Relaxed structures from a DFT study of C on As's site at the B core of the 30° Shockley partial in BAs (F-43m)

They can include metastable forms and reference structures, such as a clean host or a free molecule. Learned potentials proposed many of the starting structures, and made any amorphous part.

The defect in the dipole's cell (As287B288C, charge -1), relaxed in r2SCAN:
576
Lattice="18.0959 -16.6167 0.8433 17.1672 16.6167 -0.6945 0 0 13.5337" pbc="T T T"
As 10.553 7.955 -0.268
B 12.529 8.641 -0.17
B 24.262 8.634 -0.207
As 12.544 10.726 -0.151
B 14.582 3.107 -0.057
As 14.53 5.179 -0.114
As 20.406 5.175 -0.089
B 16.487 5.866 -0.091
B 22.345 5.87 -0.131
As 16.467 7.938 -0.105
As 22.323 7.932 -0.144
B 18.423 8.623 -0.099
As 18.426 10.695 -0.077
B 14.523 11.402 -0.088
B 20.379 11.38 -0.095
As 18.517 2.413 -0.019
B 20.454 3.107 -0.04
As 14.568 13.478 -0.021
As 20.401 13.452 -0.041
B 16.544 14.169 0.006
As 16.666 -0.352 0.088
B 12.8 0.334 0.077
B 18.595 0.341 0.067
B 26.414 3.013 0.1
B 22.659 -2.4 0.222
As 10.906 -0.386 0.152
B 10.94 -2.471 0.257
As 24.711 -5.845 0.377
B 9.052 -5.303 0.403
As 9.053 -3.283 0.398
As 26.689 -3.002 0.415
As 7.092 -5.941 0.499
B 26.682 -5.118 0.468
B 5.176 -2.476 0.609
As 5.224 -0.373 0.742
B 28.692 -2.332 0.765
B 3.34 0.351 0.827
As 34.768 -0.353 0.97
B 32.852 0.354 1.013
As 3.54 2.435 1.007
As 28.818 -0.225 1.117
B 5.547 3.113 1.082
As 5.591 5.193 1.156
As 29.083 5.177 1.337
B 7.578 5.859 1.319
B 28.773 3.09 1.368
B 25.26 5.919 1.447
B 9.566 8.668 1.387
As 9.648 2.366 1.499
C 27.177 2.558 1.536
As 11.565 5.173 1.495
As 23.332 5.188 1.544
As 13.517 7.948 1.538
As 25.241 7.958 1.455
B 11.609 3.093 1.564
B 23.364 3.118 1.593
As 17.475 5.174 1.611
B 13.531 5.869 1.558
B 19.422 5.863 1.601
As 19.4 7.93 1.588
B 15.484 8.631 1.582
B 21.347 8.617 1.559
As 15.494 10.707 1.606
As 21.343 10.68 1.577
B 17.458 11.393 1.625
As 8.093 -0.564 1.748
As 25.45 -0.214 1.73
B 21.534 0.349 1.726
As 15.58 2.413 1.662
As 21.442 2.42 1.652
B 17.526 3.104 1.661
As 17.496 13.468 1.686
B 19.455 14.161 1.678
B 17.734 -13.474 1.846
As 13.75 -0.36 1.804
As 19.603 -0.349 1.76
B 9.904 0.314 1.81
B 15.68 0.342 1.77
As 15.77 -14.172 1.856
As 17.789 -11.403 1.908
B 19.754 -10.711 1.924
As 19.777 -8.634 1.949
B 15.851 -7.957 1.947
As 15.844 -5.885 1.935
B 17.792 -5.188 1.922
As 17.752 -3.116 1.873
B 13.839 -2.432 1.887
B 19.697 -2.421 1.869
B 13.875 -10.735 1.963
As 13.9 -8.659 1.979
B 21.744 -7.942 1.991
As 21.743 -5.859 1.973
B 11.945 -5.211 1.992
B 23.71 -5.151 2.033
As 11.914 -3.144 1.951
As 23.689 -3.059 1.963
B 25.653 -2.301 2.014
As 25.694 -8.656 2.138
B 10.023 -7.98 2.082
As 10.016 -5.933 2.087
B 8.069 -2.57 2.08
B 27.15 0.914 2.075
As 27.677 -5.846 2.203
B 6.12 -5.258 2.216
As 6.13 -3.205 2.252
B 29.661 -5.176 2.368
As 29.696 -3.089 2.437
B 6.345 0.316 2.412
B 31.703 -2.432 2.519
As 2.379 -0.361 2.502
B 0.461 0.35 2.548
As 31.886 -0.347 2.684
B 30.006 0.356 2.752
As 6.552 2.386 2.768
As 30 2.452 2.911
B 26.367 3.198 2.894
B 28.162 5.928 3.036
B 8.576 3.031 3.093
As 8.577 5.141 3.057
As 26.23 5.234 3.094
B 10.554 5.857 3.15
As 10.553 7.957 3.115
As 24.392 2.462 3.246
B 22.351 5.869 3.245
As 22.326 7.931 3.238
B 12.527 8.645 3.213
B 24.27 8.622 3.174
As 12.54 10.733 3.233
As 12.622 2.403 3.306
B 14.576 3.104 3.329
B 20.458 3.105 3.338
As 14.527 5.177 3.27
As 20.41 5.174 3.292
B 16.485 5.865 3.293
As 16.466 7.938 3.278
B 18.423 8.624 3.284
As 18.429 10.696 3.305
B 14.519 11.404 3.299
B 20.384 11.383 3.287
As 20.416 13.456 3.339
B 18.617 0.343 3.445
B 24.368 0.382 3.366
As 18.522 2.414 3.365
As 14.559 13.481 3.367
B 16.535 14.169 3.394
As 18.69 -14.176 3.524
B 20.669 -13.477 3.549
As 16.684 -0.351 3.467
As 22.488 -0.33 3.451
B 12.742 0.333 3.482
B 14.791 -13.468 3.556
As 14.862 -11.403 3.628
As 20.727 -11.403 3.616
B 16.816 -10.711 3.609
As 16.835 -8.64 3.633
B 18.791 -7.947 3.636
As 18.783 -5.874 3.623
B 14.868 -5.19 3.626
B 20.739 -5.181 3.643
As 14.828 -3.122 3.58
As 20.7 -3.109 3.585
B 10.926 -2.459 3.645
B 16.763 -2.422 3.552
B 22.647 -2.397 3.606
As 10.81 -0.393 3.557
B 22.705 -10.721 3.678
As 11.002 -8.653 3.749
As 22.731 -8.635 3.699
B 12.939 -7.953 3.682
As 12.931 -5.892 3.672
B 24.705 -7.945 3.794
As 24.715 -5.845 3.758
B 9.028 -5.24 3.793
B 26.689 -5.127 3.846
As 9.015 -3.173 3.791
As 26.708 -3.018 3.789
As 7.091 -5.938 3.886
B 27.238 0.642 3.934
B 5.205 -2.481 3.99
B 28.731 -2.379 4.129
As 5.339 -0.392 4.1
B 3.411 0.341 4.181
As 34.738 -0.353 4.376
As 28.96 -0.304 4.382
B 32.813 0.352 4.422
As 3.553 2.429 4.381
B 5.553 3.106 4.454
As 5.595 5.189 4.534
As 27.222 2.551 4.676
B 29.139 3.197 4.659
As 29.142 5.24 4.698
B 7.58 5.857 4.7
B 25.27 5.874 4.834
As 25.25 7.934 4.843
B 9.565 8.668 4.772
As 9.621 2.356 4.889
B 11.596 3.084 4.95
As 11.559 5.167 4.88
As 23.332 5.186 4.93
B 13.528 5.865 4.941
As 13.516 7.945 4.92
B 21.346 8.614 4.942
As 25.538 -0.251 4.984
As 15.583 2.413 5.043
As 21.458 2.421 5.029
B 17.527 3.104 5.043
B 23.395 3.126 4.955
As 17.476 5.174 4.993
B 19.424 5.861 4.982
As 19.399 7.929 4.971
B 15.484 8.629 4.965
As 15.496 10.704 4.987
As 21.341 10.676 4.962
B 17.461 11.391 5.006
B 15.691 0.342 5.14
B 21.524 0.351 5.131
As 17.501 13.466 5.064
B 19.462 14.16 5.055
As 15.749 -14.174 5.233
B 17.721 -13.475 5.227
As 13.767 -0.36 5.168
As 19.597 -0.346 5.161
B 9.796 0.301 5.248
As 17.784 -11.403 5.29
B 13.912 -10.693 5.34
B 19.75 -10.711 5.308
As 19.775 -8.634 5.332
B 15.863 -7.943 5.33
As 15.85 -5.876 5.319
B 17.796 -5.183 5.307
As 11.918 -3.146 5.327
As 17.754 -3.112 5.258
As 23.688 -3.068 5.338
B 13.842 -2.433 5.264
B 19.698 -2.418 5.255
As 13.919 -8.634 5.361
B 21.742 -7.943 5.374
As 21.742 -5.861 5.355
B 11.947 -5.214 5.37
B 23.709 -5.157 5.413
B 25.653 -2.323 5.372
As 25.694 -8.657 5.52
B 10.025 -7.985 5.452
As 10.017 -5.938 5.452
B 8.043 -2.564 5.548
As 27.674 -5.845 5.589
B 6.116 -5.265 5.604
As 6.116 -3.215 5.652
B 29.657 -5.179 5.76
As 29.69 -3.092 5.837
B 31.687 -2.43 5.913
As 8.034 -0.56 5.912
As 2.409 -0.362 5.861
B 0.49 0.349 5.911
B 6.231 0.334 5.852
As 31.791 -0.339 6.1
B 29.837 0.387 6.18
As 6.524 2.397 6.162
As 30.023 2.466 6.326
As 8.571 5.143 6.442
B 28.177 5.908 6.422
B 8.565 3.036 6.481
B 26.279 3.123 6.503
As 26.246 5.195 6.512
B 10.552 5.856 6.534
As 10.553 7.954 6.498
B 22.349 5.867 6.63
As 22.325 7.928 6.62
B 12.529 8.639 6.596
B 24.269 8.618 6.553
As 12.545 10.724 6.615
B 24.524 0.386 6.727
As 12.632 2.404 6.686
As 18.523 2.413 6.746
As 24.362 2.445 6.653
B 14.583 3.107 6.711
B 20.464 3.107 6.718
As 14.53 5.179 6.654
As 20.409 5.174 6.675
B 16.488 5.865 6.676
As 16.467 7.937 6.662
B 18.424 8.622 6.668
As 18.426 10.694 6.69
B 14.523 11.4 6.679
B 20.38 11.379 6.672
As 14.569 13.476 6.745
As 20.401 13.451 6.726
As 22.568 -0.332 6.815
B 12.8 0.334 6.845
B 18.599 0.342 6.832
B 16.545 14.167 6.772
As 18.697 -14.176 6.899
B 20.675 -13.479 6.924
B 16.759 -2.422 6.936
As 10.906 -0.386 6.92
As 16.668 -0.351 6.854
B 14.816 -13.474 6.965
As 14.864 -11.401 7.015
As 20.729 -11.405 6.996
B 16.819 -10.71 6.995
As 16.838 -8.637 7.017
B 18.793 -7.945 7.02
As 18.786 -5.872 7.006
B 14.865 -5.19 7.011
B 20.743 -5.179 7.026
As 14.824 -3.12 6.964
As 20.706 -3.104 6.967
B 10.94 -2.472 7.024
B 22.66 -2.402 6.986
B 22.707 -10.725 7.059
As 10.999 -8.654 7.132
As 22.731 -8.639 7.081
B 12.941 -7.954 7.067
As 12.925 -5.891 7.057
As 24.71 -5.848 7.143
B 24.704 -7.948 7.177
B 9.053 -5.305 7.17
B 26.682 -5.123 7.233
As 9.053 -3.285 7.165
As 26.688 -3.009 7.18
As 7.095 -5.951 7.264
B 5.176 -2.478 7.376
B 28.708 -2.37 7.536
As 5.224 -0.374 7.509
B 3.34 0.351 7.593
As 34.767 -0.355 7.734
B 32.849 0.353 7.777
As 3.536 2.435 7.773
B 5.544 3.112 7.849
As 28.85 -0.292 7.913
As 5.59 5.192 7.923
B 29.115 3.182 8.073
As 29.136 5.23 8.098
B 7.577 5.858 8.085
B 25.261 5.9 8.223
As 25.245 7.948 8.225
B 9.565 8.665 8.154
As 9.647 2.366 8.266
As 27.184 2.524 8.272
B 11.608 3.093 8.331
As 11.565 5.173 8.262
As 23.33 5.188 8.314
B 13.531 5.869 8.325
As 13.517 7.948 8.306
B 15.484 8.631 8.349
B 21.351 8.614 8.326
As 21.345 10.677 8.344
As 15.585 2.413 8.43
As 21.45 2.42 8.417
B 17.534 3.104 8.429
B 23.376 3.123 8.358
As 17.478 5.174 8.378
B 19.427 5.86 8.369
As 19.402 7.928 8.356
As 15.494 10.707 8.373
B 17.459 11.392 8.392
B 19.455 14.161 8.444
As 8.092 -0.565 8.515
As 19.607 -0.347 8.527
As 25.402 -0.289 8.515
B 15.682 0.342 8.537
B 21.54 0.349 8.494
As 17.496 13.467 8.453
As 15.785 -14.174 8.622
B 17.742 -13.475 8.612
As 17.755 -3.113 8.639
B 19.7 -2.419 8.635
As 13.751 -0.36 8.57
B 9.903 0.313 8.577
As 17.791 -11.403 8.675
B 13.91 -10.7 8.729
B 19.754 -10.713 8.691
As 13.917 -8.638 8.746
As 19.775 -8.637 8.716
B 15.863 -7.945 8.714
As 15.85 -5.877 8.702
As 21.737 -5.869 8.739
B 17.796 -5.184 8.689
As 11.915 -3.145 8.718
As 23.67 -3.088 8.729
B 13.84 -2.432 8.654
B 21.74 -7.948 8.758
B 11.946 -5.212 8.76
B 23.7 -5.169 8.8
B 8.069 -2.571 8.847
B 25.622 -2.353 8.783
As 25.692 -8.658 8.904
B 10.026 -7.985 8.85
As 10.017 -5.936 8.855
B 27.17 0.571 8.948
As 27.677 -5.85 8.971
B 6.123 -5.266 8.982
As 6.131 -3.209 9.018
B 29.664 -5.19 9.138
As 29.705 -3.111 9.211
B 6.344 0.316 9.178
B 31.709 -2.439 9.289
As 2.38 -0.361 9.267
B 0.462 0.349 9.314
As 31.901 -0.354 9.457
B 30.024 0.349 9.535
As 6.55 2.386 9.534
As 30.074 2.451 9.706
As 8.576 5.141 9.823
B 28.169 5.914 9.815
B 8.575 3.031 9.86
As 26.213 5.272 9.921
B 10.553 5.857 9.917
As 10.553 7.956 9.883
B 26.222 3.268 9.965
As 14.528 5.177 10.037
B 22.356 5.865 10.021
As 16.467 7.937 10.045
As 22.328 7.928 10.008
B 12.528 8.642 9.983
B 24.275 8.611 9.95
As 12.542 10.729 10.005
As 12.622 2.403 10.072
As 18.532 2.413 10.136
As 24.34 2.454 10.062
B 14.578 3.104 10.096
B 20.475 3.105 10.115
As 20.415 5.173 10.062
B 16.486 5.864 10.059
B 18.425 8.623 10.05
As 18.429 10.696 10.072
B 14.52 11.402 10.067
B 20.385 11.382 10.053
As 14.562 13.478 10.138
As 20.416 13.456 10.105
As 16.686 -0.35 10.234
As 22.481 -0.336 10.226
B 12.742 0.333 10.248
B 18.62 0.343 10.213
B 24.367 0.366 10.158
B 16.537 14.169 10.162
As 18.689 -14.177 10.295
B 14.84 -13.468 10.344
B 20.668 -13.478 10.318
As 14.829 -3.122 10.347
B 16.765 -2.422 10.319
As 10.81 -0.393 10.324
As 14.873 -11.399 10.401
As 20.726 -11.404 10.385
B 16.823 -10.708 10.379
B 22.704 -10.722 10.446
As 16.838 -8.637 10.402
B 18.792 -7.947 10.404
As 12.931 -5.892 10.44
As 18.783 -5.874 10.391
B 14.869 -5.19 10.394
B 20.737 -5.184 10.411
As 20.696 -3.111 10.354
B 10.926 -2.46 10.412
B 22.643 -2.406 10.375
As 11.004 -8.658 10.519
As 22.729 -8.638 10.467
B 12.943 -7.954 10.451
As 24.712 -5.851 10.527
B 24.704 -7.949 10.562
B 9.029 -5.242 10.561
B 26.688 -5.132 10.615
As 9.015 -3.174 10.558
As 26.702 -3.027 10.561
As 7.093 -5.945 10.655
B 5.205 -2.481 10.755
B 27.236 0.566 10.772
B 28.738 -2.391 10.895
As 5.339 -0.393 10.866
B 3.411 0.341 10.948
As 34.746 -0.353 11.144
As 3.553 2.429 11.149
As 28.991 -0.323 11.175
B 32.826 0.351 11.194
B 5.553 3.106 11.222
As 5.595 5.189 11.302
B 29.129 3.177 11.426
As 29.137 5.225 11.479
B 7.58 5.857 11.467
B 9.565 8.668 11.54
As 27.221 2.488 11.584
As 11.559 5.167 11.646
As 25.249 7.938 11.637
As 9.621 2.357 11.655
B 11.596 3.084 11.716
As 23.335 5.186 11.713
B 13.528 5.864 11.708
B 25.271 5.878 11.657
As 13.516 7.945 11.689
As 19.399 7.929 11.738
B 15.485 8.628 11.732
B 21.346 8.615 11.71
As 21.34 10.677 11.729
As 25.526 -0.279 11.779
As 15.584 2.413 11.809
As 21.466 2.42 11.825
B 17.528 3.104 11.809
B 23.409 3.124 11.78
As 17.476 5.174 11.76
B 19.424 5.861 11.751
As 15.496 10.704 11.755
B 17.461 11.391 11.773
As 17.502 13.466 11.832
B 19.462 14.16 11.822
As 13.767 -0.36 11.934
As 19.594 -0.347 11.931
B 15.691 0.342 11.907
B 21.52 0.348 11.907
As 15.756 -14.175 12.026
B 17.725 -13.475 12.008
As 17.753 -3.113 12.026
B 13.842 -2.433 12.031
B 19.697 -2.419 12.024
B 9.796 0.301 12.014
As 17.784 -11.403 12.063
B 13.907 -10.701 12.111
B 19.75 -10.711 12.078
As 13.916 -8.64 12.131
As 19.774 -8.636 12.101
B 15.861 -7.946 12.099
B 21.741 -7.945 12.142
As 15.849 -5.878 12.087
As 21.74 -5.865 12.123
B 11.947 -5.214 12.138
B 17.795 -5.184 12.074
As 11.918 -3.146 12.094
As 23.681 -3.078 12.108
B 25.644 -2.341 12.147
B 10.025 -7.986 12.225
As 10.017 -5.939 12.219
B 23.705 -5.162 12.181
As 25.694 -8.657 12.288
B 8.043 -2.564 12.314
As 27.674 -5.845 12.359
B 6.115 -5.263 12.37
As 6.116 -3.213 12.417
B 29.656 -5.177 12.531
As 29.689 -3.088 12.612
As 2.411 -0.362 12.629
B 6.231 0.334 12.618
B 31.69 -2.428 12.681
As 8.033 -0.559 12.678
B 0.493 0.35 12.68
As 31.807 -0.337 12.868
As 6.526 2.398 12.929
B 29.865 0.38 12.951
As 29.955 2.458 13.134
B 8.566 3.036 13.248
As 8.572 5.143 13.209
B 28.166 5.908 13.202
As 26.264 5.144 13.328
B 10.552 5.856 13.301
B 24.509 0.381 13.507
As 12.631 2.404 13.452
As 24.418 2.436 13.482
As 22.564 -0.334 13.585
As 18.701 -14.176 13.673
B 20.678 -13.479 13.695
As 14.823 -3.122 13.732
As 20.705 -3.106 13.736
B 16.758 -2.423 13.704
B 14.774 -13.476 13.752
As 14.852 -11.409 13.789
As 20.73 -11.405 13.765
B 16.811 -10.714 13.765
B 22.708 -10.724 13.827
As 16.833 -8.642 13.786
As 22.732 -8.637 13.849
B 12.936 -7.957 13.835
B 18.79 -7.947 13.789
As 12.925 -5.894 13.825
As 18.784 -5.874 13.774
B 14.863 -5.191 13.778
B 20.741 -5.179 13.794
As 10.997 -8.658 13.901
B 24.705 -7.945 13.945
